Computed values

formula	space group	case	functional	theoretical lowest direct band-gap energy E_dir [eV]
Al₅P₃As₂	R3m	biaxial ε_∥ = -1.2%, (0001) plane	SCAN0	3.996
Cu₂B₂S₃Se	C2	(001) in-plane biaxial strain of +2%, no out-of-plane cell relaxation	hybrid DFT (HSE06)	2.674